First-principles data

We ran optB88-vdW on rev-vdW-DF2 geometries on an ordered monolayer of the carboxylic acid C8H8O2 (R-COOH → RCOO* + ½ H2, R = benzyl) on bare (110)-oriented tantalum surface (3.72 molecules per nm², 2 per cell) (remark: this kind of calculation missed its lab check; such changes were mostly too negative; noisy by about 0.05 eV; a carboxylate has bent over, and binds through its carbon too) and found that its work function shift relative to the uncoated surface is -1.07 eV.
We ran rev-vdW-DF2//r2SCAN+rVV10 on the reaction Ga* + 3 F* + 2 Si(CH3)3(OCH3)(g) → Ga vacancy + GaF(OCH3)2(g) + 2 SiF(CH3)3(g) at a top Ga atom (originally bonded to 6 F) on six-coordinated surface site of GaF3(01-12) (2.01 nm² cell) (remark: r2SCAN+rVV10 missed its lab check on which materials etch) and found that its overall reaction energy, normalized per atom removed is 3.03 eV.